Simulation summary

At the r2SCAN+SOC level, I-copper tungsten sulfide shows an intrinsic carrier density at 900 K of 2.4e+16 cm^-3. According to HSE06+SOC, hole carriers in stillwellite-type calcium borophosphate has a S at carrier concentration 1e+18 cm⁻³ and T = 900 K of 747 μV K⁻¹, a S at carrier concentration 1e+19 cm⁻³ and T = 900 K of 548 μV K⁻¹, a S at carrier concentration 1e+20 cm⁻³ and T = 900 K of 350 μV K⁻¹ and a S at carrier concentration 1e+21 cm⁻³ and T = 900 K of 144 μV K⁻¹.